Computed values

DFT-PBEsol predicts that tetragonal BiLa₂N (P4/nmm) has a volume of 27 Å³ per atom.
DFT-PBEsol gives trigonal BiIn₂PdSn (P3m1) a calculated band gap of 0.0 eV.
r²SCAN+SOC predicts that tetragonal Ag₄InSn (P4/mmm) has a density of states within about 0.2 eV of the Fermi level of 0.255 states/eV per atom.
DFT-PBEsol gives monoclinic CdSeTe₅Zn₅ (Cm) a longitudinal speed of sound in a polycrystal of 3.711 km/s, a transverse speed of sound in a polycrystal of 1.953 km/s and an elastic Debye temperature of 214.3 K.
r²SCAN+rVV10 predicts that In2BaCl2Br2 (C2/m) has a hole mass (harmonic mean over directions) of 1.094 m_e, a shear modulus (Hill average) of 4.65 GPa, a Young's modulus (Hill average) of 12.66 GPa, a Poisson's ratio (Hill average) of 0.361 and a longitudinal speed of sound in a polycrystal of 2.331 km/s.
MACE-MPA-0 (machine-learned potential) gives trigonal CaO₈S₂Sr (P3̄m1) a bulk modulus of 49 GPa.
DFT-HSE06 predicts that hexagonal LiTaTe₂ (P6₃/mmc) has a lowest optical phonon at the zone centre (negative if imaginary) of 30.79 cm⁻¹.
rVV10 predicts that monoclinic Mo₂Se₆W (Cm) (at a pressure of 1 GPa) has a volume of 21 Å³ per atom.
evGW0@PBEsol predicts that tetragonal Cd₃MgS₄ (I4̄2m) has a calculated band gap of 2.8 eV.
DFT-PBEsol predicts that In4PAsSb2 (R3m) (remark: without LO-TO splitting) has a top optical phonon of 293 cm⁻¹.
r²SCAN+rVV10 gives trigonal Ga₆N₅P (P31m) a calculated smallest direct gap of 1.774 eV.
DFT-r2SCAN gives tetragonal C₂CaLa₄Sn₂Sr (I4/mmm) a density of 5.567 g/cm³, a mean distance to the nearest neighbour of 2.803 Å, a lattice constant a of 7.365 Å, a lattice constant c of 10.39 Å, a mean distance from Ca to its 2 nearest neighbours of 2.528 Å and a mean distance from Sr to its 2 nearest neighbours of 2.668 Å.
DFT-HSE06 predicts that Nb2WMo (C2/m) (remark: without LO-TO splitting) has a top optical phonon of 263 cm⁻¹.
PET-MAD-S 1.6 (machine-learned potential) predicts that tetragonal AuCaN (P4₂/mmc) (remark: without LO-TO splitting) has a top optical phonon of 754 cm⁻¹.
DFT (LDA) gives Ca4Ga6O13 (I-43m) a calculated band gap of 3.0 eV.
DFT-r2SCAN predicts that tetragonal GaGe₂Sb (I4̄2d) has an energy of formation of 0.0 eV per atom.